Formula	System	Method	Result
polar orthorhombic (Pca21) Hf0.5Zr0.5O2 with Ca on 3.12% of the cation sites and compensating vacancies on 1.56% of the O sites	clamped to the polar phase's (111) plane at -1% biaxial strain, in its own lowest orientation, one quasi-random Zr16Hf15CaO63 cell	r2SCAN+rVV10	CN_eff(Ca) 5.9; mean bond length at Ca sites 2.289 Å; CN_eff(Hf) 6.7; mean bond length at Hf sites 2.122 Å; CN_eff(Zr) 6.7; mean bond length at Zr sites 2.137 Å
polar o-HfO2 with 3.12% of the cations replaced by Ca and 1.56% of the O sites left vacant as compensation	coherent with the (001) plane of the polar phase at +3% biaxial strain, in its own most stable orientation, one SQS supercell (Hf31CaO63)	r2SCAN+rVV10	CN_eff(Ca) 5.9; mean bond length at Ca sites 2.320 Å; CN_eff(Hf) 6.4; mean bond length at Hf sites 2.136 Å; CN_eff(O) 3.3; mean bond length at O sites 2.139 Å